DFT (r2SCAN) gives Sc3In3Sn4 in Cmmm, #65 a shear modulus μ of 17 GPa and an E of 46 GPa. DFT (r2SCAN) gives LaLuS3 in Cmcm a shear modulus μ of 39 GPa and an E of 101 GPa. DFT (PBE) gives TaO(AsO4) in P4/n, #85 a shear modulus μ of 57.3 GPa and an E of 132 GPa. DFT (r2SCAN) gives NdFe4P12 in Im-3, #204 a shear modulus μ of 129 GPa and an E of 308 GPa. r2SCAN+rVV10 gives Rb2Pt3Te4 in Fmmm a shear modulus μ of 9.2 GPa and an E of 24.4 GPa. DFT (r2SCAN) gives Lu2TiAl3 in R-3m, #166 a shear modulus μ of 69 GPa and an E of 165 GPa. DFT (PBE) predicts that Ru2HfSi in Fm-3m has a shear modulus μ of 105 GPa and an E of 273 GPa. DFT (r2SCAN) predicts that Au2PdSn in Pmmn, #59 has a shear modulus μ of 23 GPa and an E of 66 GPa. DFT (r2SCAN) gives ZrCd3 in Pm-3m, #221 a shear modulus μ of 26.6 GPa and an E of 72 GPa. DFT (r2SCAN) predicts that Co3Ni2Be4B in P4/mmm has a shear modulus μ of 140 GPa and an E of 349 GPa. DFT (PBE) predicts that LaB3O6 in R3 (no spin) has a shear modulus μ of 94 GPa and an E of 234 GPa. DFT (PBE) predicts that YTiGe in P4/nmm, #129 has a shear modulus μ of 51 GPa and an E of 127 GPa.